Q: What does PBEsol give for a neutral Si-site vacancy (site 3 of 4) in Pt3TiSi4 (Pm) (32-atom host supercell, chemical potentials taken from the elemental phases)?
A: The formation enthalpy is 2.14 eV.

Q: What does PBE give for IrAg2Mn9N3 (P-3m1)?
A: The V/N is 12.5 Å³/atom.